Simulation summary

Task: estimate the HSE06 result for FeMn₂S₄ [Cm] (remark: doubtful: the average over energy may be far from the value at the Fermi level itself, and can even change the other way).
Answer: density of states within about 0.4 eV of the Fermi level 0.177 states/eV per atom

Q: What does SOGGA give for a substitutional Hf impurity at the Zr site (Hf_Zr) in ZrPdNiSn [F4̄3m] (1 in 8)?
A: The density of states within about 0.4 eV of the Fermi level is 0.519 states/eV per atom.

Task: estimate the r2SCAN+rVV10 result for a substitutional Fe impurity at the Pt site (Fe_Pt) (site 3 of 3) in TiVPt₃Si₅ [P3m1] (1 in 9).
Answer: density of states within about 0.4 eV of the Fermi level 0.470 states/eV per atom

Q: What does MS-PBEl give for Zr₅Al₂Sb [Fmmm]?
A: The density of states within about 0.4 eV of the Fermi level is 1.079 states/eV per atom.